{"formula": "NaInTe2", "sg": "I4/mcm, No. 140", "xc": "HSEsol", "calculated smallest valence-to-conduction band separation at the same k-point [eV]": 1.54, "crystal density [g/cm3]": 5.39, "energy relative to competing phases [meV/atom]": -38}